1. CuCs$_{2}$F$_{8}$ (space group C2/m): r2SCAN meta-GGA number of electrons in occupied 5p states per Cs atom 6.0, centroid of the occupied Cs 5p PDOS (E$_{VBM}$ = 0) -4.99 eV, number of electrons in occupied 3d states per Cu atom 8.6, centroid of the occupied Cu 3d PDOS (E$_{VBM}$ = 0) -4.25 eV, number of electrons in occupied 2p states per F atom 5.4, centroid of the occupied F 2p PDOS (E$_{VBM}$ = 0) -2.57 eV
2. Pd$_{12}$Ba$_{2}$P$_{7}$ (space group P-3): r2SCAN meta-GGA number of electrons in occupied 5p states per Ba atom 6.0, DOS-weighted average of E − E$_{F}$ over occupied Ba 5p states -13.01 eV, number of electrons in occupied 4d states per Pd atom 9.2, DOS-weighted average of E − E$_{F}$ over occupied Pd 4d states -3.49 eV, number of electrons in occupied 3p states per P atom 3.7, DOS-weighted average of E − E$_{F}$ over occupied P 3p states -4.30 eV
3. Ba2AcNpO6 (space group P21/c): r2SCAN+U number of electrons in occupied 6d states per Np atom 1.6, centroid of the occupied Np 6d PDOS (E$_{VBM}$ = 0) -3.71 eV, number of electrons in occupied 5f states per Np atom 3.6, centroid of the occupied Np 5f PDOS (E$_{VBM}$ = 0) -1.62 eV, number of electrons in occupied 2p states per O atom 4.8, centroid of the occupied O 2p PDOS (E$_{VBM}$ = 0) -2.76 eV
4. InPt$_{6}$Pd$_{5}$ (space group Immm): r2SCAN meta-GGA number of electrons in occupied 4d states per Pd atom 9.2, DOS-weighted average of E − E$_{F}$ over occupied Pd 4d states -2.73 eV, number of electrons in occupied 5d states per Pt atom 9.0, DOS-weighted average of E − E$_{F}$ over occupied Pt 5d states -3.03 eV, number of electrons in occupied 5s states per In atom 1.1, DOS-weighted average of E − E$_{F}$ over occupied In 5s states -6.95 eV
5. Pt15Zn4Sb (space group P4/mmm): r2SCAN meta-GGA number of electrons in occupied 5d states per Pt atom 9.0, DOS-weighted average of E − E$_{F}$ over occupied Pt 5d states -3.37 eV, number of electrons in occupied 3d states per Zn atom 10, DOS-weighted average of E − E$_{F}$ over occupied Zn 3d states -7.09 eV, number of electrons in occupied 5s states per Sb atom 1.7, DOS-weighted average of E − E$_{F}$ over occupied Sb 5s states -10.02 eV
6. Sn$_{4}$Rh$_{3}$NiSr$_{2}$ (space group P-4m2): r2SCAN meta-GGA number of electrons in occupied 3d states per Ni atom 9.0, DOS-weighted average of E − E$_{F}$ over occupied Ni 3d states -1.59 eV, number of electrons in occupied 4d states per Rh atom 8.6, DOS-weighted average of E − E$_{F}$ over occupied Rh 4d states -2.32 eV, number of electrons in occupied 5s states per Sn atom 1.5, DOS-weighted average of E − E$_{F}$ over occupied Sn 5s states -7.77 eV
7. Pu$_{3}$ZnRb$_{2}$O$_{12}$ (space group P-1): r2SCAN+U number of electrons in occupied 4p states per Rb atom 6.0, centroid of the occupied Rb 4p PDOS (E$_{VBM}$ = 0) -9.82 eV, number of electrons in occupied 3d states per Zn atom 9.9, centroid of the occupied Zn 3d PDOS (E$_{VBM}$ = 0) -4.95 eV, number of electrons in occupied 6d states per Pu atom 1.6, centroid of the occupied Pu 6d PDOS (E$_{VBM}$ = 0) -3.71 eV
8. Zr7Te (space group Fm-3m): r2SCAN meta-GGA number of electrons in occupied 4d states per Zr atom 3.2, DOS-weighted average of E − E$_{F}$ over occupied Zr 4d states -1.44 eV, number of electrons in occupied 5s states per Te atom 1.6, DOS-weighted average of E − E$_{F}$ over occupied Te 5s states -12.92 eV, number of electrons in occupied 5p states per Te atom 4.2, DOS-weighted average of E − E$_{F}$ over occupied Te 5p states -5.02 eV